Computed values

According to DD-PBE0 on HSE06 geometries, F on O's site next to Mg on In's site in bixbyite In2O3 [Ia-3] (charge +1, spin 1/2, on the In site with 6 O at a mean 2.18 Å, about C1 symmetry, nucleus: In with 6 O at 2.12 to 2.29 Å, 2.29 Å from the atom with the most spin) has a ¹¹⁵In nuclear quadrupole coupling constant of 178 MHz and a Voronoi atomic spin population ρ of -0.005 electrons.